First-principles data

1. Cs3YBr6 in Fm-3m, at 1.5 GPa: r2SCAN mean atomic volume 42.8 Å^3/atom
2. LaRu2Ge2 in I4/mmm, +2% biaxial strain in the (110) plane: PBEsol mean atomic volume 18.8 Å^3/atom